Compound, Space group, System, Method, Remark, Result
ZnScGaO4, R3m, -, PBEsol, doubtful, mh* (harmonic average over directions) 1.272 m₀
B5P3As2, R3m, +3% biaxial strain in the (0001) plane, GFN1-xTB (tight binding), -, mh* (harmonic average over directions) 0.237 m₀; elastic strain energy 26.52 meV per atom; average in-plane stress (tensile positive) 10.71 GPa
KScTi2O6, Amm2, on the lattice of KScZr2O6, PW91, -, mh* (harmonic average over directions) 1.806 m₀
Na2TaNbO6, R3, -, PBEsol, doubtful, mh* (harmonic average over directions) 3.364 m₀
YLuAl2O6, P-3m1, +1.6% biaxial strain in the (10-10) plane, RPBE, -, mh* (harmonic average over directions) 1.250 m₀
TiPtS4, P2/m, -, r2SCAN, -, mh* (harmonic average over directions) 0.474 m₀
KAl2TaO6, P4mm, -, PBE, doubtful: the gap is so narrow that the bands may be inverted, mh* (harmonic average over directions) 1.733 m₀
BAlP2, P3m1, -, PBE, -, mh* (harmonic average over directions) 0.410 m₀
Ge2SSe, P21/c, -, r²SCAN+rVV10, -, mh* (harmonic average over directions) 0.988 m₀; energy relative to the ordered Pm structure -1.461 meV per atom
Li2TaNbO6, C2, +1.5% uniaxial strain along [010], WC, -, mh* (harmonic average over directions) 1.447 m₀; elastic strain energy 1.370 meV per atom; uniaxial tensile stress (negative in compression) 2.502 GPa
ordered SnS1.75Se0.25, Cm, "+2% uniaxial strain along [001], other dimensions held", LDA, -, mh* (harmonic average over directions) 0.368 m₀; elastic strain energy 3.602 meV per atom; uniaxial tensile stress (negative in compression) 2.585 GPa
perovskite potassium nickel trifluoride, -, -1.2% uniaxial strain along [110], PBE, doubtful, mh* (harmonic average over directions) 8.862 m₀
CdHgZnTe3, Imm2, -, revPBE, doubtful: the gap is so narrow that the bands may be inverted, mh* (harmonic average over directions) 0.072 m₀
CdMgCl4, C2/m, -, PBE+D3(BJ), -, mh* (harmonic average over directions) 1.507 m₀; Hill shear modulus 10.88 GPa; VRH-averaged elastic modulus E 27.81 GPa
Sc2Se3, Pnma, -1% biaxial strain in the (100) plane, revTPSS, doubtful: the gap is so narrow that the bands may be inverted, mh* (harmonic average over directions) 0.585 m₀
silver plumbite, C2/c, -, vdW-DF2, doubtful, mh* (harmonic average over directions) 1.179 m₀
half-Heusler ScNiSb, -, -, rev-vdW-DF2, doubtful: the gap is so narrow that the bands may be inverted, mh* (harmonic average over directions) 0.347 m₀
Ga6PAs5, P3m1, on the lattice of Al6PAs5, PBEsol+D3(BJ), -, mh* (harmonic average over directions) 0.081 m₀
Ca2CdSnCl8, P4mm, -, optB88-vdW, -, mh* (harmonic average over directions) 2.927 m₀
defect chalcopyrite cadmium gallium telluride, -, -2% biaxial strain in the (100) plane, PW91, -, mh* (harmonic average over directions) 0.195 m₀
Y3AlO6, Cm, -, PBE, doubtful, mh* (harmonic average over directions) 1.361 m₀
In4GaBP6, Cm, -, r2SCAN, -, mh* (harmonic average over directions) 0.172 m₀
NaP2BiSe6, P21, -, revPBE+D3(BJ), -, mh* (harmonic average over directions) 1.341 m₀
In3AlGa2S3Se3, Cm, -, r²SCAN+D3(BJ), -, mh* (harmonic average over directions) 0.396 m₀